LaSeF(0001) on Cu2ZnSiS4(010); r2SCAN+rVV10; work of separation: 0.205 J m-2; minimum atom–atom distance between film and substrate: 2.93 Å; interface dipole (ID): 0.112 eV
CaCl2(110)/BaSnO3(110) interface, fit 3; r2SCAN+rVV10 with HSE06 band edges; valence band offset of CaCl2 with respect to BaSnO3: -0.0497 eV; conduction band offset of CaCl2 with respect to BaSnO3: 4.41 eV
OsAs2(010)/Si(110) interface, fit 3; r2SCAN+rVV10 with HSE06 band edges; valence band offset of OsAs2 with respect to Si: -0.674 eV; conduction band offset of OsAs2 with respect to Si: -0.535 eV
ZnCdSe (31.25% Zn)/Hg0.25Zn0.25Cd0.4375Mg0.0625S0.375Se0.625 heterojunction, pseudomorphic on InP(001); HSE06 + SOC; conduction band offset of Hg0.25Zn0.25Cd0.4375Mg0.0625S0.375Se0.625 with respect to Zn0.3125Cd0.6875Se: -0.234 eV; valence band offset of Zn0.3125Cd0.6875Se with respect to Hg0.25Zn0.25Cd0.4375Mg0.0625S0.375Se0.625: 0.0866 eV; theoretical bandgap of Zn0.3125Cd0.6875Se: 1.56 eV; theoretical bandgap of Hg0.25Zn0.25Cd0.4375Mg0.0625S0.375Se0.625: 1.41 eV